First-principles data

Q: What does HISS give for C34H20F4O2 (space group P-1) (at 6 GPa)?
A: The calculated band gap E_g is 1.58 eV.

Q: What does PBEsol give for AgPb2As3 (space group Cc) (on the lattice of AgGe2As3)?
A: The calculated band gap E_g is 0.00 eV.